(ethylcyclopentadienyl)(pyrrolyl)ruthenium adsorbed on a full inhibitor layer of bis(dimethylamino)dimethylsilane (bound by SiMe2(NMe2)2 → SiC4H12N* + C2H6N*; 1.1 per nm²) on clean TiN(100) (1.78 nm² cell) was studied in r2SCAN+rVV10 (remark: its electronic state is in doubt), where its d_min(N_molecule–Ti_surface) equals 3.10 Å, its z(Ru, precursor) − z(top heavy atom, undisturbed layer) equals 2.3 Å and its Bader charge of the adsorbate equals 0.00 e.